{"formula": "La3CoAg2", "sg": "Cmmm", "xc": "r2SCAN", "worst-axis resistivity scaling figure of merit ρ0 × λ [×10⁻¹⁶ Ω m²]": 22.7}
{"formula": "Ta3VMo2", "sg": "P4/mmm", "xc": "r2SCAN", "total magnetic moment per atom [μB/atom]": 0.0}
{"formula": "PdBiSb", "sg": "Pmn21", "xc": "r2SCAN+rVV10", "lightness in the CIE L*a*b* color space": 85, "a*": 0.00, "yellowness (b*)": 0.00, "colour coordinate C* (CIELAB)": 1}
{"formula": "Au2InSn2", "sg": "P21/m", "xc": "r2SCAN", "imaginary part of the interband dielectric function at 3 eV": 8.5, "imaginary part of the interband dielectric function at 5 eV": 3.2}
{"formula": "monoclinic Y2Rh2In3", "sg": "C2/m", "xc": "r2SCAN", "reflectance trough wavelength [nm]": 580, "reflectivity at the dip wavelength [%]": 45}
{"formula": "Cs3Au3Bi2", "sg": "R-3m", "xc": "r2SCAN+rVV10", "Bader volume averaged over Cs sites [Å³]": 38.3, "Bader volume averaged over Au sites [Å³]": 31.5, "Bader volume averaged over Bi sites [Å³]": 42.3}
{"formula": "Pb4InSb3O13", "sg": "R3m", "xc": "r2SCAN", "effective mass of electrons [m_0]": 0.32}
{"formula": "Sc2CrInC", "sg": "P4/mmm", "xc": "r2SCAN", "C11 [GPa]": 243, "C12 [GPa]": 30.2, "C13 [GPa]": 52.9, "C33 [GPa]": 203, "C44 [GPa]": 85.8, "C66 [GPa]": 65.6}
{"formula": "orthorhombic CoSc2IO8", "sg": "Cmmm", "xc": "r2SCAN", "ΔE to next VB (same spin) [eV]": 0.21}
{"formula": "monoclinic Ca3PtAl3", "sg": "C2/m", "xc": "r2SCAN", "lightness in the CIE L*a*b* color space": 82, "a*": 0.00, "yellowness (b*)": 5, "colour coordinate C* (CIELAB)": 5}
{"formula": "trigonal NaTl3W2O8", "sg": "P-3m1", "xc": "r2SCAN", "atomic volume [Å³ per atom]": 18}
{"formula": "TiV4Cr", "sg": "P21/m", "xc": "r2SCAN", "atomic volume [Å³ per atom]": 14}
{"formula": "tetragonal BaAg2Se2", "sg": "I4_1/amd", "xc": "r2SCAN+rVV10", "splitting of the top two valence bands [eV]": 0.00}
{"formula": "monoclinic ZnGa4Sn", "sg": "C2/m", "xc": "r2SCAN", "lightness in the CIE L*a*b* color space": 93, "a*": 0.00, "yellowness (b*)": -1, "colour coordinate C* (CIELAB)": 1}
{"formula": "tetragonal LaRhZnSi2", "sg": "I-4m2", "xc": "r2SCAN", "Bader volume averaged over La sites [Å³]": 20.6, "Bader volume averaged over Rh sites [Å³]": 20.1, "Bader volume averaged over Zn sites [Å³]": 13.6, "Bader volume averaged over Si sites [Å³]": 17.4}
{"formula": "tetragonal Fe5Zn2Al", "sg": "I4/mmm", "xc": "r2SCAN", "unscreened intraband plasma energy [eV]": 4.71, "lowest plasmon excitation energy [eV]": 17.14, "Q_LSP (−ε′/ε″) at 633 nm": 0.34, "solar absorptance at zero transmittance [%]": 35, "visible light transmittance of a 10 nm film [%]": 25, "hyperbolic bandwidth [eV]": 0.00}
{"formula": "monoclinic Fr3CeF7", "sg": "Cm", "xc": "r2SCAN+U", "⟨q_Bader⟩(Fr) [e]": 0.94, "⟨q_Bader⟩(Ce) [e]": 2.66, "⟨q_Bader⟩(F) [e]": -0.78}
{"formula": "tetragonal CrPd6Bi", "sg": "P4/mmm", "xc": "r2SCAN", "total magnetic moment per atom [μB/atom]": 0.0}
{"formula": "CuAuZn", "sg": "I4mm", "xc": "r2SCAN", "⟨q_Bader⟩(Cu) [e]": 0.13, "⟨q_Bader⟩(Au) [e]": -0.59, "⟨q_Bader⟩(Zn) [e]": 0.46}
{"formula": "hexagonal Fe3(BO3)F3", "sg": "P6_3/m", "xc": "HSE06", "theoretical Eg [eV]": 3.6}
{"formula": "Hf3ZrCo", "sg": "Cmmm", "xc": "r2SCAN", "⟨ε2^inter⟩ (800–2500 nm)": 41}
{"formula": "monoclinic RbCrGeSe3", "sg": "P2_1/m", "xc": "r2SCAN+rVV10", "modulus of the chromium nuclear quadrupole coupling e²Qq/h [MHz]": 2.06, "highest nuclear quadrupole resonance frequency of chromium [MHz]": 1.03, "principal EFG component Vzz at the Ge site [×10²¹ V/m²]": -8.31, "η of the EFG at Ge": 0.17, "modulus of the germanium nuclear quadrupole coupling e²Qq/h [MHz]": 39.4, "highest nuclear quadrupole resonance frequency of germanium [MHz]": 6.55}
{"formula": "calcite-type GaBO3", "sg": "R-3c", "xc": "r2SCAN", "⟨q_Bader⟩(Ga) [e]": 2.07, "⟨q_Bader⟩(B) [e]": 2.43, "⟨q_Bader⟩(O) [e]": -1.50}
{"formula": "orthorhombic V12Rh3Ga", "sg": "Pmmm", "xc": "r2SCAN", "vanadium 3d occupation number per atom": 3.9, "barycentre of the filled part of the V 3d band referenced to the Fermi energy [eV]": -1.75, "rhodium 4d occupation number per atom": 8.2, "barycentre of the filled part of the Rh 4d band referenced to the Fermi energy [eV]": -3.76, "gallium 4s occupation number per atom": 1.2, "barycentre of the filled part of the Ga 4s band referenced to the Fermi energy [eV]": -7.46}